Relaxed structures from a DFT study of the gas-phase protolysis SnCl4 + (CH3)3CNH2 → Sn((CH3)3CNH)Cl3 + HCl

They can include metastable forms and fragments. Learned potentials proposed many of the starting structures.

The reactants' complex (4 C, 4 Cl, 11 H, 1 N and 1 Sn atoms, singlet), relaxed in ωB97X-D3(BJ):
21
pbc="F F F"
Sn -2.513 -0.627 -0.8
Cl -3.207 1.531 -1.323
Cl -1.316 -1.761 -2.436
Cl -2.447 -1.23 1.429
Cl -4.547 -1.659 -1.253
C 1.92 0.944 -0.394
H 1.744 2.032 -0.393
H 2.08 0.617 -1.434
H 2.848 0.751 0.166
C 0.746 0.192 0.246
C 0.539 0.671 1.683
H -0.314 0.168 2.155
H 1.441 0.458 2.277
H 0.367 1.76 1.714
C 0.994 -1.316 0.191
H 0.162 -1.874 0.642
H 1.91 -1.556 0.752
H 1.125 -1.66 -0.845
N -0.493 0.526 -0.542
H -0.243 0.564 -1.529
H -0.795 1.469 -0.304
